[rev-vdW-DF2] the reaction SiF2I* → SiFI* + F* on Si-terminated MnP-type RhSi(011) (axes b < a < c): F-Si bond length in the transition state (breaking bond) = 1.76 Å, ν_imag of the transition state (magnitude, slab frozen) = 24 cm^-1, q_ads(TS), net Bader charge = -0.15 e, E_ZPE(TS) − E_ZPE(IS) = -0.02 eV
[r²SCAN+rVV10] substrate-free ZrO2 film with a thickness of 5 cation layers, cut parallel to the (111) plane of the polar Pca21 crystal, polar axis along c, 5 H2O adsorbed on each surface per 46 Å² cell (remark: not checked against measurements): average cation–OH bond length for 2-fold coordinated OH on the positive polar surface = 2.20 Å, mean net charge from Bader analysis of OH with 2 cation neighbours on the polarisation's positive face = -0.72 e, average cation–OH bond length for 3-fold coordinated OH on the positive polar surface = 2.32 Å, mean net charge from Bader analysis of OH with 3 cation neighbours on the polarisation's positive face = -0.72 e, mean Bader charge of H2O bound to no cations (at the polarization's positive face) = 0.00 e, avg. H2O–cation bond length (H2O bound to 1 cation, positive polar face) = 2.45 Å
[HSE06-D3(BJ)//r²SCAN+rVV10] m-HfO2(-111) fluorinated to 18.3 F per nm², ligand transfer F* + SiHCl(CH3)2 → Cl* + SiHF(CH3)2, which hands Cl to a top Hf atom (originally bonded to 5 F and 3 O), periodic surface cell, 1.31 nm² in area (remark: r2SCAN+rVV10 missed its lab check on barriers; a lower path may exist; the starting site has a lower form; the surface is metastable, as it has a lower form): intrinsic barrier from the adsorbed state = 1.75 eV, ΔETS (relative to the separated reactants) = 0.95 eV, Ea,rev (from the adsorbed products) = 0.55 eV
[RPBE//rev-vdW-DF2] reaction Ti(N(CH3)2)4* → Ti(N(CH3)2)3* + N(CH3)2* on Si-terminated C54-TiSi2(111) precovered with 8.8 Si per nm², slab area 1.82 × 10⁻¹⁴ cm² per cell (remark: the barrier may be far too high, as the path may not begin at the reactant's lowest pose; the search may have missed a lower arrangement of the layer; the clean surface was searched harder than the layer; DFT didn't follow the whole path; it binds differently on the clean surface; the clean surface's cell may differ in width): ΔEa,app (covered − clean), with gas-phase reference states = 0.26 eV
[DFT (r2SCAN)] interstitial F in amorphous In-Zn-O with an In/Zn atomic ratio of 5/1, fluoride site at q = -1, F–In bond lengths 2.18, 2.21 and 2.23 Å, EF at the CBM, referenced to ½F2 (remark: a learned potential made the glass; not checked against measurements; one site in one model): formation energy at charge -1 = -2.89 eV
[scalar-relativistic MP2] F–I pair (neutral atoms, isolated), lowest-energy state found, classical scattering from the repulsive branch, as a function of c.m. collision energy (remark: not checked against measurements): elastic momentum-transfer cross section Qm at 100 eV = 3.24 Å², elastic momentum-transfer cross section Qm at 300 eV = 2.01 Å², elastic momentum-transfer cross section Qm at 1000 eV = 0.981 Å², elastic momentum-transfer cross section Qm at 3000 eV = 0.455 Å²
[ωB97X-D3(BJ)] gaseous Rh(acac)(CO)⁻, doublet, anion of: (acetylacetonato)(carbonyl)rhodium: vibrational zero-point energy = 3.258 eV
[PBE0-D3(BJ)/SMD//B3LYP-D4 with no outer waters] the aqueous equilibrium [CuF3(H2O)]⁻ + F⁻ ⇌ [CuF4]²⁻ + H2O (remark: the same calculation in ωB97M-V/SMD missed its lab check; the method's mean absolute error on like measurements is 8.8 log units): log stability constant (log₁₀ K) at 25 °C = 6.8
[r²SCAN on r²SCAN+rVV10 geometries] M-phase (P21/c) HfO2 (-111) film with 6 layers of metal ions and vacuum on both sides, bare, defects per 44 Å²: 2 Lu on Hf and 1 V_O, dopant position: cation layer 1 (surface) (remark: the same calculation in r2SCAN+rVV10 missed its lab check): segregation energy from the film's middle (negative if favorable) = -0.918 eV per Lu
[ωB97M-V//PBE0-D3(BJ)] the gas-phase reaction MoCl4(NH2) → MoCl4 + NH2 (remark: not checked against measurements): bond dissociation enthalpy, ΔH_298 = 203.8 kJ/mol, Gibbs free energy change of the reaction at 298 K and 1 bar = 155 kJ/mol, Gibbs free energy change of the reaction at 500 K and 1 bar = 123 kJ/mol, Gibbs free energy change of the reaction at 700 K and 1 bar = 92 kJ/mol
[ωB97M-V//r²SCAN+rVV10 with a CCSD(T) cluster correction] alpha-cristobalite SiO2 (101) surface, single silanol coverage 4.9 /nm², reaction O-SiMe3* + OH → O-SiMe2(CH2)* + H2O (hydrogen abstraction by a radical; following O-H* + SiMe3(NMe2) → O-SiMe3* + HNMe2; the grafted Si is bonded to one O of the surface), slab model with a 1.63 nm² lateral cell (remark: not checked against measurements): E(separated products) − E(separated reactants) = -0.78 eV, reaction energy from separated reactants to adsorbed products, before desorption = -0.88 eV, desorption energy E_des (gaseous product) = 0.10 eV
[scalar-relativistic r²SCAN] Si–Nb pair (neutral atoms, isolated), lowest electronic state found, interaction energy divided by the bare nuclear Coulomb repulsion (remark: not checked against measurements): screening function φ(0.5 Å) = 0.0677, screening function φ(0.6 Å) = 0.0457, screening function φ(0.7 Å) = 0.0327, screening function φ(0.8 Å) = 0.0243, screening function φ(0.9 Å) = 0.0180, screening function φ(1 Å) = 0.0130
[r²SCAN+rVV10 on r²SCAN geometries] interstitial Ru solute atom in amorphous Si:H with c_H = 10 at.%, lowest-energy site per supercell, averaged over supercells (remark: not checked against measurements; a learned potential made the glass; an electronic state is unsure; charge or spin leaves the guest in some cells; inside a band): E(2+/+) - E_VBM = -0.17 eV
[optB88-vdW//rev-vdW-DF2] surface step AlH2(acac)* → AlH2* + acac* on the Rh(111) surface, acac: acetylacetonate (remark: this method puts whole depositions too far uphill; a bond is so stretched that an adsorbate may be little more than its pieces): energy of reaction with all species adsorbed separately = 0.57 eV
[scalar-relativistic Hartree-Fock] Fe–As pair (neutral atoms, isolated), lowest-lying state found, measured from the free-atom dissociation limit (remark: not checked against measurements): pair interaction energy at an interatomic distance of 0.25 Å = 8981.9 eV, pair interaction energy at an interatomic distance of 0.3 Å = 5861.4 eV, pair interaction energy at an interatomic distance of 0.35 Å = 4020.2 eV, pair interaction energy at an interatomic distance of 0.4 Å = 2709.1 eV, pair interaction energy at an interatomic distance of 0.45 Å = 1880.4 eV, pair interaction energy at an interatomic distance of 0.5 Å = 1349.1 eV
[CCSD(T)//ωB97X-D3(BJ)] gas-phase dissociative electron attachment e⁻ + Ge(vinyl) → Ge + C2H3⁻ (remark: not checked against measurements; an atom's spin-orbit lowering may be too small): Eth (thermochemical, 0 K) = 2.32 eV